Calculated properties

With B3LYP-D4/C-PCM with no outer waters, we obtain for [SbF$_{5}$(OH)]− in water (octahedral, spin multiplicity 1) a shortest bond length from Sb to F of 1.943 Å, a longest bond length from Sb to F of 1.949 Å and a bond length from Sb to hydroxide of 1.955 Å.
Calculations on tris(dimethylamino)silane adsorbed on a full inhibitor layer of butanethiol (bound by BuSH → C4H9* + S* + ½ H2; 2.7 per nm²) on bare W(110) surface (1.48 nm² supercell) with transition-state theory on optB88-vdW//r2SCAN+rVV10 (remark: not checked against measurements; with estimated vibrations) yield a Arrhenius activation energy of molecular desorption (250 °C) of 0.98 eV, a log10 of the rate constant of molecular desorption in s⁻¹ (150 °C) of 6.6, a log10 of the rate constant of molecular desorption in s⁻¹ (250 °C) of 8.9 and a log10 of the rate constant of molecular desorption in s⁻¹ (350 °C) of 10.4.
With ωB97X-D3(BJ), we obtain for an intermediate minimum on the potential energy surface for the gas-phase ligand exchange TaF$_{5}$ + Al(CH$_{3}$)$_{2}$Cl → TaClF$_{4}$ + Al(CH$_{3}$)$_{2}$F (on the singlet surface, new bonds made with the old ones still present) a Al-F distance (bond that the reaction forms) of 1.84 Å and a Al-F Mayer bond order (bond that the reaction forms) of 0.53.
Calculations on HNEtMe adsorbed on bare Mo(110) (not dissociated, surface concentration 0.89E14 cm-2) with r2SCAN+rVV10 yield a net Bader charge on the adsorbate of -0.01 e and a work function change on adsorption of -1.02 eV.
With LAK on r2SCAN geometries, we obtain for an O atom (bonded to 3 In and 1 Zn; 2.73 Å from the defect) at an O vacancy holding one H (charge -1; as H on metal; the missing O was bonded to 1 In, 1 Ga and 1 Zn; nearest metals In at 1.7 Å, Ga at 1.8 Å, Zn at 2.1 Å, Zn at 2.8 Å and Ga at 3.1 Å) in non-crystalline InGaZnO$_{4}$ formed by cooling at 3 kelvin per picosecond (remark: such values missed their lab check; a learned potential made the glass; metals trap two of the electrons, and in HSE06 such forms are almost never as stable as charge +1) a quadrupole coupling C_Q of ¹⁷O of 1.85 MHz.
Calculations on anatase TiO2 ((001) film at -0.5% biaxial strain, space group I41/amd, the ideal anatase cell's axes a ≤ b) with r2SCAN+rVV10 (remark: this method missed its lab check; r2SCAN+rVV10 missed a lab check of how strain shifts anatase's soft mode) yield a soft-mode frequency along a of 249 cm-1, a soft-mode frequency along b of 249 cm-1, a soft-mode frequency along c of 337 cm-1, a soft-mode share of the ionic permittivity along a of 0.78, a soft-mode share of the ionic permittivity along b of 0.78 and a soft-mode share of the ionic permittivity along c of 1.
Calculations on the gas-phase reaction RhH(PF3)4 → RhH(PF3)3 + PF3 with a collision-limit estimate on ωB97M-V//PBE0-D3(BJ) with Lindemann falloff (remark: not checked against measurements) yield a log10 of an upper bound on the rate constant in s⁻¹ (300 °C, in 100 Pa of N2) of 6.6.
Calculations on gaseous GaO2 (name: gallium dioxide) with binary-encounter-Bethe (BEB) theory on Hartree-Fock orbitals with an ωB97M-V threshold (remark: not checked against measurements) yield an electron-impact ionization rate coefficient (Maxwellian electrons, kT = 2 eV) of 8.1e-17 m³/s, an electron-impact ionization rate coefficient (Maxwellian electrons, kT = 3 eV) of 7.8e-16 m³/s, an electron-impact ionization rate coefficient (Maxwellian electrons, kT = 5 eV) of 5.7e-15 m³/s and an electron-impact ionization rate coefficient (Maxwellian electrons, kT = 10 eV) of 3.2e-14 m³/s.